First-principles data

substitutional Ni replacing one Ti atom at a depth of 2.2 Å beneath the TiN(100) surface was studied in r2SCAN+rVV10 on rescaled rev-vdW-DF2 geometries (remark: the same calculation in rev-vdW-DF2 missed its lab check on pure metals), where its substitutional formation energy referenced to ferromagnetic solid Ni and to solid Ti equals 4.07 eV and its segregation energy relative to the equivalent site 4.2 Å below the surface (negative if this site is favored) equals -0.43 eV.

a Si dangling bond (backed by three O) with added Cl near the interface of SiO2 on Si0.75Ge0.25(001) strained to Si (3.6 Å into the amorphous SiO2 from interface 2) was studied in DFT-HSE06 (remark: one site in one model; shallow levels aren't counted; a lower structure may be missing), where its stable charge from the valence band maximum to the conduction band minimum of Si0.75Ge0.25 equals 0.00 e.

Within DFT-r2SCAN, an O atom (bonded to 4 In; 3.93 Å from the defect) at interstitial H (charge -1; as H on metal; nearest metals In at 2.1 Å, In at 2.2 Å, In at 2.4 Å, In at 2.5 Å and In at 3.2 Å) in In2O3 (amorphous) (remark: not checked against measurements; a learned potential made the glass; usually not the lowest form at this charge; includes a lasting rearrangement of the glass; without the cell's charged background, about 0.2 eV higher per unit of positive charge; with the core hole its sign may differ) is found to have an initial-state O 1s core-level binding energy shift relative to the O average in the defect-free film of -0.19 eV and a change in the atom's initial-state O 1s binding energy on introducing the defect of 0.08 eV.

Within DFT-r2SCAN, a Ga atom (bonded to 4 O; 3.39 Å from the defect) at two interstitial H from a split H2 (charge 0; as one H on metal and a hydroxyl; the metals nearest to either H are Zn at 1.7 Å, In at 2.1 Å, Zn at 2.5 Å, Zn at 2.5 Å and In at 2.7 Å) in melt-quenched amorphous InGaZnO4 (quench rate 270 K/ps) (remark: such values missed their lab check; a learned potential made the glass) is found to have a ⁷¹Ga quadrupolar coupling constant C_Q of -16.9 MHz and an asymmetry η_Q of the quadrupole coupling tensor of 0.77.

The Ca_Y defect in orthorhombic YF3 (in the growth that favours it most, with chemical potentials relative to the elements of -10.54 eV for Ca and -14.71 eV for Y) was studied in r2SCAN with HSE06 band edges (remark: not checked against measurements), where its formation energy in the -1 charge state with the Fermi level at the valence band maximum equals 3.25 eV and its E_form (E_F at midgap) equals -1.87 eV.

The etch step (*O)2SiF2 + HCl(g) + H2O(g) → (*O)SiClF2 + *OH + H2O(g) (HCl breaking the Si-O back bond, with H2O as the proton's relay; once the site has reacted with 1 HF) on SiO2(101) (α-cristobalite) with a surface hydroxyl density of 4.9 nm⁻² in the form of single silanols (1.63 nm² cell) was studied in ωB97M-V//r2SCAN+rVV10 with a CCSD(T) cluster correction (remark: not checked against measurements; a proton is already shared or passed in the adsorbed state), where its initial-state coadsorption energy E_coads for both molecules (negative values indicate binding) equals -0.69 eV.

Within PBEsol on r2SCAN geometries, the recoil ejection of HfF5 from the surface of rearranged form of fluorinated monoclinic HfO2(-111), with F, then modified (O replaced by 2 F: 1.5 per nm²) (kick along the outward normal to the group HfF5 as a whole with ligands that it shared with its neighbours, which has 2 Hf-O, 1 Hf-F and 5 F-Hf bonds to the surface and whose Hf lies 3.77 Å below the highest atom, 1.31 nm² cell at 0 K) (remark: not checked against measurements) is found to have an energy to remove a neutral HfF5 fragment to infinity without any relaxation of 14.26 eV.

Within r2SCAN ΔSCF on r2SCAN+rVV10 geometries, an O atom (bonded to N of the surface; accepting an H bond from O) of reacted O3 (split into O2 (on Si) and H2NO (with NH2 from the slab, with no bond to the surface)) on amorphous Si2N2O surface bearing 1.7 NH2, 3.4 OH and 3.4 NH nm⁻² (coverage 0.85 per nm²) (remark: not checked against measurements; one small patch, and a learned potential made the glass; the surface is metastable, as it has a lower form; other products may be lower; less sure, as electrons probably drifted into a level that the hole pulls down) is found to have an O 1s core-level shift (CLS) from O bonded to O in the free O3 molecule of -3.29 eV and a final-state effect on the oxygen 1s core-level shift from oxygen bonded to another O atom in an isolated O3 molecule of -2.26 eV.

Within rev-vdW-DF2, the band of the C-H stretch of CH bonded to two C and Ru (the higher in wavenumber of 2 such; one mode per cell) at the reacting site after the step Ru(chd)(CO)3 → Ru(chd)(CO)2* + CO (chd = 1,3-cyclohexadiene) on hydroxylated α-Al2O3(0001) (15.3 bridging OH/nm²) (1.4 nm² cell) (remark: such values missed their lab check in r2SCAN+rVV10; the product may have lower forms) is found to have an ω_harm of 3076 cm^-1.

the surface reaction SiCl3N(CH3)2* → N(CH3)2* + SiCl3* on tetragonal MoSi2(110) (Mo/Si termination) was studied in optB88-vdW//rev-vdW-DF2 (remark: not checked against measurements), where its ΔE of reaction with adsorbates at infinite separation equals -0.07 eV.

[Mn(C6H4O2)(OH)(H2O)2]⁻ in aqueous solution (distorted trigonal bipyramidal, sextet, ligand bound by 2 phenolic O; ligand, in any protonation state: catecholate) was studied in B3LYP-D4/C-PCM with no outer waters, where its bond length r(O-H) at the H bearing the most positive charge equals 0.971 Å, its ZPE equals 378.6 kJ/mol and its manganese coordination number (CN) equals 5.

perovskite-phase BaTiO3 with 1 indium substituted for titanium and 1 hydrogen interstitial for every 8 formula units (lowest arrangement found, stress-free, space group P1, pseudocubic axes a ≤ b ≤ c) was studied in DFT (LDA) (remark: not checked against measurements; includes local shifts around the defects), where its mean polar off-centring of titanium along the a axis equals 0.001 Å, its average polar displacement of Ti along b equals 0.024 Å and its avg. Ti polar shift ∥ c equals 0.128 Å.